Computed values

wurtzite ZnO (P63mc), Na on Zn's site next to S on O's site, charge 0, spin 1/2, about C3v symmetry, nucleus: Zn with 3 O at 1.93 to 1.96 Å and 1 S at 2.28 Å, 2.28 Å from the atom with the most spin, mean of 3 alike; r2SCAN on HSE06 geometries (remark: this charge is never the stable one); quadrupole coupling eQVzz/h of ⁶⁷Zn: 16.6 MHz; net spin on the atom (in its Voronoi cell): 0.009 electrons